## rhombohedral Bi2Se3
HSE06@PBE results
calculated band gap: 0.52 eV
measured: band gap 0.3 eV (rhombohedral, single crystal)

## HfZr3O8 (P-4m2)
GW (G₀W₀@PBE) results
calculated band gap: 5.69 eV

## ordered SnS0.5Se0.25Te0.25 (Pm, monoclinic), -1.5% biaxial strain in the (001) plane, other dimensions held
HSE06@PBE results
calculated band gap: 0.52 eV

## KF (Fm-3m, cubic), +2% uniaxial strain along [001]
hybrid DFT (HSE06) results
calculated band gap: 8.19 eV
measured: unstrained KF (rocksalt, Fm-3m): band gap 10.7 eV

## TiGeN2O (Cc, monoclinic), +2.25% shear strain between [001] and [100]
GLLB-SC results
calculated band gap: 4.44 eV

## In3Ga2AlSb6 (Cm, monoclinic)
DFT (r2SCAN) results
calculated band gap: 0.31 eV

## PtAl2 (I4/mmm), -3% biaxial strain in the (001) plane, other dimensions held
DFT-PBE results
calculated band gap: 0.00 eV
measured: unstrained PtAl2 (Fm-3m): band gap 0 eV (a metal, no gap)

## K4ZnP2 (R-3m)
HSE06@PBE results
calculated band gap: 1.62 eV